Na3PaPu2Te6 in C2/m / r2SCAN+rVV10 / Pa 6d electron count per atom (filled states) 2.5 / Pa 5f electron count per atom (filled states) 1.9 / mean energy of the filled protactinium 5f states measured from the Fermi level -1.09 eV / Pu 6d electron count per atom (filled states) 1.9 / Pu 5f electron count per atom (filled states) 5.5 / mean energy of the filled plutonium 5f states measured from the Fermi level -0.91 eV
CuSe2 in C2/m / r2SCAN meta-GGA / Cu 3d electron count per atom (filled states) 9.6 / mean energy of the filled copper 3d states measured from the Fermi level -2.80 eV / Se 4p electron count per atom (filled states) 4.4 / mean energy of the filled selenium 4p states measured from the Fermi level -3.78 eV
Ca2Ag3GaSn4 in P-4m2 / r2SCAN meta-GGA / Sn 5s electron count per atom (filled states) 1.5 / mean energy of the filled tin 5s states measured from the Fermi level -7.57 eV / Sn 5p electron count per atom (filled states) 3.2 / mean energy of the filled tin 5p states measured from the Fermi level -2.93 eV
C9H9Cl2N3O3S in P-1 / r2SCAN+rVV10 / C 2p electron count per atom (filled states) 2.7 / barycentre of the filled part of the C 2p band referenced to the valence band edge Ev -4.81 eV / H 1s electron count per atom (filled states) 0.6 / barycentre of the filled part of the H 1s band referenced to the valence band edge Ev -6.37 eV / O 2p electron count per atom (filled states) 4.9 / barycentre of the filled part of the O 2p band referenced to the valence band edge Ev -2.59 eV